Task: estimate the r2SCAN result for an O atom (bonded to 1 In and 2 Ga; 2.76 Å from the defect) at interstitial H (charge -1; as a hydroxyl; nearest metals Zn at 2.6 Å, Zn at 2.6 Å, In at 2.7 Å, Ga at 2.8 Å and Ga at 3.1 Å) in low-density a-InGaZnO<sub>4</sub> (ρ = 4.75 g/cm³) (remark: such values missed their lab check; a learned potential made the glass; metals trap two of the electrons, and in HSE06 such forms are almost never as stable as charge +1).
Answer: nuclear quadrupole coupling constant C_Q of ¹⁷O 4.65 MHz and electric field gradient asymmetry parameter 0.33

Task: estimate the r2SCAN result for an O atom (bonded to 1 In and 2 Zn at 1.90 to 2.09 Å) in amorphous indium gallium zinc oxide with an atomic ratio of In:Ga:Zn = 2:1:3 (defect-free, quenched sample 2) (remark: such values missed their lab check; a learned potential made the glass).
Answer: nuclear quadrupole coupling constant C_Q of ¹⁷O 3.13 MHz and electric field gradient asymmetry parameter 0.47

Task: estimate the r2SCAN result for an O atom (bonded to 1 In and 2 Ga; 3.33 Å from the defect) at an O vacancy (charge +2; the missing O was bonded to 2 In and 1 Zn; nearest metals In at 2.5 Å, In at 2.5 Å, Zn at 2.6 Å, Ga at 2.7 Å and Ga at 3.4 Å) in amorphous In-Ga-Zn oxide (In:Ga:Zn = 2:1:1) (remark: such values missed their lab check; a learned potential made the glass).
Answer: nuclear quadrupole coupling constant C_Q of ¹⁷O 5.83 MHz and electric field gradient asymmetry parameter 0.62

Q: What does r2SCAN give for an O atom (bonded to 2 In and 2 Ga; 3.64 Å from the defect) at interstitial H (charge -1; as H on metal; nearest metals In at 1.8 Å, In at 2.0 Å, Ga at 2.8 Å, In at 3.0 Å and Ga at 3.1 Å) in amorphous oxide of In and Ga in the atomic ratio 3:1 (remark: such values missed their lab check; a learned potential made the glass; usually not the lowest form at this charge)?
A: The nuclear quadrupole coupling constant C_Q of ¹⁷O is -1.89 MHz and the electric field gradient asymmetry parameter is 0.71.

Task: estimate the HSE06 on r2SCAN geometries result for an O atom (bonded to 4 In; 2.47 Å from the defect) at an O vacancy (charge +2; the missing O was bonded to 3 In; nearest metals In at 2.5 Å, In at 2.5 Å, In at 2.5 Å, In at 3.3 Å and Zn at 3.4 Å) in amorphous indium gallium zinc oxide with an atomic ratio of In:Ga:Zn = 2:1:2 (remark: such values missed their lab check; a learned potential made the glass; includes a lasting rearrangement of the glass).
Answer: nuclear quadrupole coupling constant C_Q of ¹⁷O 2.94 MHz

Task: estimate the LAK on r2SCAN geometries result for an O atom (bonded to 4 Zn at 1.89 to 2.10 Å) in amorphous oxide of Ga and Zn in the atomic ratio 1:5 (defect-free, quenched sample 1) (remark: such values missed their lab check; a learned potential made the glass; the sign means little, as η is near 1).
Answer: nuclear quadrupole coupling constant C_Q of ¹⁷O -2.45 MHz

Q: What does LAK on r2SCAN geometries give for an O atom (bonded to 1 Ga and 3 Zn at 1.86 to 2.09 Å) in amorphous indium gallium zinc oxide with an atomic ratio of In:Ga:Zn = 1:1:4 (defect-free, quenched sample 1) (remark: such values missed their lab check; a learned potential made the glass)?
A: The nuclear quadrupole coupling constant C_Q of ¹⁷O is 1.99 MHz.

Task: estimate the HSE06 on r2SCAN geometries result for an O atom (neighbours Zn at 1.97 Å (which has 3 O), In at 2.08 Å (5 O), In at 2.11 Å (5 O), Zn at 2.30 Å (5 O); 2.43 Å from the defect) at an O vacancy holding one H (charge +1; as H on metal; the missing O was bonded to 1 In and 3 Zn; nearest metals Zn at 1.9 Å, Zn at 2.0 Å, Zn at 2.1 Å, Zn at 2.7 Å and In at 3.0 Å) in amorphous oxide of In and Zn in the atomic ratio 1:1 (remark: such values missed their lab check; a learned potential made the glass; includes a lasting rearrangement of the glass).
Answer: nuclear quadrupole coupling constant C_Q of ¹⁷O 2.33 MHz and electric field gradient asymmetry parameter 0.71

Task: estimate the r2SCAN result for an O atom (neighbours Zn at 1.88 Å (which has 4 O), Zn at 1.90 Å (4 O), Zn at 1.95 Å (4 O); 2.34 Å from the defect) at interstitial H (charge -1; as H on metal; nearest metals Ga at 1.6 Å, Zn at 2.0 Å, In at 2.7 Å, Zn at 3.0 Å and Zn at 3.3 Å) in amorphous In-Ga-Zn oxide (In:Ga:Zn = 4:2:3) (remark: such values missed their lab check; a learned potential made the glass; usually not the lowest form at this charge).
Answer: nuclear quadrupole coupling constant C_Q of ¹⁷O -3.93 MHz and electric field gradient asymmetry parameter 0.76

Task: estimate the HSE06 on r2SCAN geometries result for an O atom (bonded to 1 In and 3 Ga; 1.80 Å from the defect) at an O vacancy holding two H (charge +2; as one H on metal and a hydroxyl; the missing O was bonded to 1 In and 2 Ga; nearest metals Ga at 1.6 Å, In at 2.1 Å, Ga at 2.7 Å, Ga at 3.0 Å and In at 3.2 Å) in amorphous oxide of In and Ga in the atomic ratio 1:1 (remark: such values missed their lab check; a learned potential made the glass).
Answer: nuclear quadrupole coupling constant C_Q of ¹⁷O -3.94 MHz

Task: estimate the HSE06 on r2SCAN geometries result for an O atom (bonded to 1 In and 2 Ga; 2.95 Å from the defect) at an O vacancy holding one H (charge -1; as H on metal; the missing O was bonded to 1 In and 2 Ga; nearest metals Ga at 1.5 Å, In at 1.6 Å, Ga at 2.3 Å, Ga at 3.3 Å and Zn at 3.6 Å) in amorphous indium gallium zinc oxide with an atomic ratio of In:Ga:Zn = 1:4:1 (remark: such values missed their lab check; a learned potential made the glass; metals trap two of the electrons, and in HSE06 such forms are almost never as stable as charge +1).
Answer: nuclear quadrupole coupling constant C_Q of ¹⁷O 6.34 MHz

Q: What does r2SCAN give for an O atom (bonded to 1 In, 1 Ga and 1 Zn; 2.99 Å from the defect) at interstitial H (charge -1; as a hydroxyl; nearest metals Ga at 2.3 Å, In at 2.5 Å, In at 2.7 Å, In at 2.9 Å and Zn at 3.2 Å) in amorphous indium gallium zinc oxide with an atomic ratio of In:Ga:Zn = 2:2:1 (remark: such values missed their lab check; a learned potential made the glass; metals trap two of the electrons, and in HSE06 such forms are almost never as stable as charge +1)?
A: The nuclear quadrupole coupling constant C_Q of ¹⁷O is 3.96 MHz and the electric field gradient asymmetry parameter is 0.49.

Q: What does r2SCAN give for an O atom (bonded to 2 In, 1 Ga and 1 Zn; 3.35 Å from the defect) at interstitial H (charge -1; as H on metal; nearest metals Zn at 1.6 Å, In at 2.1 Å, Ga at 2.4 Å, Ga at 3.1 Å and Ga at 3.2 Å) in amorphous indium gallium zinc oxide with an atomic ratio of In:Ga:Zn = 1:3:2 (remark: such values missed their lab check; a learned potential made the glass; usually not the lowest form at this charge; includes a lasting rearrangement of the glass; the sign means little, as η is near 1)?
A: The nuclear quadrupole coupling constant C_Q of ¹⁷O is 3.88 MHz and the electric field gradient asymmetry parameter is 0.98.

Task: estimate the HSE06 on r2SCAN geometries result for an O atom (bonded to 3 Ga; 3.43 Å from the defect) at an O vacancy (charge +2; the missing O was bonded to 2 Ga; nearest metals Ga at 2.4 Å, Ga at 2.7 Å, Ga at 3.0 Å, Ga at 3.3 Å and Ga at 3.5 Å) in non-crystalline Ga<sub>2</sub>O<sub>3</sub> (remark: such values missed their lab check; a learned potential made the glass).
Answer: nuclear quadrupole coupling constant C_Q of ¹⁷O 6.35 MHz

Task: estimate the LAK on r2SCAN geometries result for an O atom (bonded to 3 In and 1 Zn at 2.11 to 2.24 Å) in amorphous In-Ga-Zn oxide (In:Ga:Zn = 3:1:1) (defect-free, quenched sample 4) (remark: such values missed their lab check; a learned potential made the glass).
Answer: nuclear quadrupole coupling constant C_Q of ¹⁷O -2.80 MHz

Q: What does LAK on r2SCAN geometries give for an O atom (bonded to 1 In and 2 Zn; 1.70 Å from the defect) at interstitial H (charge +1; as a hydroxyl; nearest metals Zn at 2.2 Å, Zn at 2.5 Å, In at 2.6 Å, In at 2.8 Å and In at 2.8 Å) in amorphous In-Ga-Zn oxide (In:Ga:Zn = 1:1:2) (remark: such values missed their lab check; a learned potential made the glass)?
A: The nuclear quadrupole coupling constant C_Q of ¹⁷O is 3.07 MHz.

Q: What does LAK on r2SCAN geometries give for an O atom (bonded to 4 In; 3.80 Å from the defect) at interstitial H (charge -1; as a hydroxyl; nearest metals Ga at 2.4 Å, In at 2.6 Å, In at 2.6 Å, Ga at 2.8 Å and In at 2.9 Å) in amorphous In-Ga oxide (In:Ga = 2:1) (remark: such values missed their lab check; a learned potential made the glass; metals trap two of the electrons, and in HSE06 such forms are almost never as stable as charge +1)?
A: The nuclear quadrupole coupling constant C_Q of ¹⁷O is 1.60 MHz.

Task: estimate the HSE06 on r2SCAN geometries result for an O atom (bonded to 3 Ga; 3.52 Å from the defect) at interstitial H (charge +1; as a hydroxyl; nearest metals Ga at 2.5 Å, Ga at 2.5 Å, Zn at 2.5 Å, Zn at 2.5 Å and Ga at 2.6 Å) in amorphous Ga-Zn oxide (Ga:Zn = 5:1) (remark: such values missed their lab check; a learned potential made the glass; includes a lasting rearrangement of the glass).
Answer: nuclear quadrupole coupling constant C_Q of ¹⁷O 5.68 MHz

Task: estimate the LAK on r2SCAN geometries result for an O atom (bonded to 1 Ga and 3 Zn at 1.88 to 2.07 Å) in amorphous indium gallium zinc oxide with an atomic ratio of In:Ga:Zn = 1:3:6 (defect-free, quenched sample 1) (remark: such values missed their lab check; a learned potential made the glass).
Answer: nuclear quadrupole coupling constant C_Q of ¹⁷O -3.13 MHz

Task: estimate the r2SCAN result for an O atom (of a hydroxyl; neighbours In at 2.26 Å (which has 6 O), In at 2.32 Å (5 O), In at 2.41 Å (6 O); H at 0.990 Å; 0.99 Å from the defect) at interstitial H (charge +1; as a hydroxyl; nearest metals In at 2.6 Å, In at 2.7 Å, In at 2.9 Å, In at 3.0 Å and In at 3.2 Å) in amorphous oxide of In and Zn in the atomic ratio 5:1 (remark: such values missed their lab check; a learned potential made the glass; the sign means little, as η is near 1).
Answer: nuclear quadrupole coupling constant C_Q of ¹⁷O -4.67 MHz and electric field gradient asymmetry parameter 0.93

Task: estimate the r2SCAN result for an O atom (bonded to 1 In, 1 Ga and 1 Zn; 3.06 Å from the defect) at an O vacancy holding two H (charge 0; as two H on metals; the missing O was bonded to 1 In, 2 Ga and 1 Zn; nearest metals Ga at 1.8 Å, Ga at 2.1 Å, In at 2.1 Å, Zn at 2.6 Å and Zn at 3.6 Å) in amorphous indium gallium zinc oxide with an atomic ratio of In:Ga:Zn = 1:2:1 (remark: such values missed their lab check; a learned potential made the glass).
Answer: nuclear quadrupole coupling constant C_Q of ¹⁷O 5.06 MHz and electric field gradient asymmetry parameter 0.71

Task: estimate the LAK on r2SCAN geometries result for an O atom (bonded to 3 In and 1 Ga; 2.52 Å from the defect) at an O vacancy holding one H (charge -1; as H on metal; the missing O was bonded to 2 In and 2 Ga; nearest metals Ga at 1.8 Å, Ga at 2.2 Å, In at 2.3 Å, In at 2.3 Å and Ga at 3.4 Å) in amorphous indium gallium zinc oxide with an atomic ratio of In:Ga:Zn = 4:1:1 (remark: such values missed their lab check; a learned potential made the glass; the structure isn't a minimum in HSE06; it may ionize in a larger cell; metals trap two of the electrons, and in HSE06 such forms are almost never as stable as charge +1).
Answer: nuclear quadrupole coupling constant C_Q of ¹⁷O 2.39 MHz

Q: What does r2SCAN give for an O atom (bonded to 1 In and 3 Zn at 1.94 to 2.22 Å) in amorphous In-Zn oxide (In:Zn = 1:2) (defect-free, quenched sample 2) (remark: such values missed their lab check; a learned potential made the glass)?
A: The nuclear quadrupole coupling constant C_Q of ¹⁷O is 1.81 MHz and the electric field gradient asymmetry parameter is 0.77.

Q: What does HSE06 on r2SCAN geometries give for an O atom (bonded to 3 Ga at 1.82 to 2.06 Å) in amorphous oxide of Ga and Zn in the atomic ratio 2:1 (defect-free, quenched sample 1) (remark: such values missed their lab check; a learned potential made the glass)?
A: The nuclear quadrupole coupling constant C_Q of ¹⁷O is 5.54 MHz.